Computed values

InGaZnO4 with an amorphous structure, O atom (bonded to 1 In and 2 Ga; 3.45 Å from the defect) at an O vacancy (charge 0; the missing O was bonded to 3 In and 1 Zn; nearest metals Zn at 1.6 Å, In at 2.0 Å, In at 2.3 Å, In at 2.5 Å and Zn at 3.0 Å) | DFT (r2SCAN) (remark: such values missed their lab check; a learned potential made the glass) | ¹⁷O NMR quadrupolar coupling parameter C_Q: 4.42 MHz | asymmetry ηQ of the quadrupole coupling tensor: 0.51
H/Si(111) at a coverage of one H on every top-layer Si atom, etch step (*Si)Si(OH)3 + HF(g) → *SiH + SiF(OH)3(g) (HF breaking the last Si-Si back bond), lateral cell size: 1.15 nm² | HSE06-D3(BJ)//r2SCAN+rVV10 (remark: its k-points omit Γ, so the gap may be too wide) | lowest unoccupied energy level of the slab relative to vacuum after the reaction step and removal of any gaseous product: -3.42 eV
the hcp Ru(0001) / 12.3 Cl atoms per nm² / hcp Ru(0001) junction, listed from the bottom up, close-packed rows parallel | DFT (r2SCAN) (remark: an idealized interface) | areal Bader charge density of the Cl: -5.9 e/nm²
amorphous SiO2 surface with 4.1 OH groups per nm², gain peak (mostly the antisymmetric Si-O stretch of O bonded to two Si) in the infrared difference spectrum (after less before, reacting groups only, field normal to the surface, 20 cm-1 line width) of the step O-SiHCl2* + H2O → O-SiHCl(OH)* + HCl (earlier: SiHCl3 binds at O-H and loses Cl as HCl), slab model with a cell area of 1.5 nm² | r2SCAN+rVV10 (remark: such values missed their lab check in r2SCAN+rVV10; one small patch, and a learned potential made the glass; the product may have lower forms) | harmonic normal-mode frequency: 1113 cm-1